Calculated properties

With PBEsol, we obtain for diffusion of the pair of substitutional Mn and a vacancy on Al sites along the (112)[1-10] symmetric tilt grain boundary in θ-CuAl2 (remark: not checked against measurements; the defect's lowest form includes an antisite, and might come apart) a defect formation energy at the boundary minus that of the same defect in bulk CuAl2 of -1.65 eV.